DFT results

Calculations on (NH4)2S2O8 in P2_1/c with r2SCAN+rVV10 yield an O 2p orbital occupancy per atom of 4.7 and a normalized first moment of the occupied O 2p projected density of states about the VBM of -2.82 eV.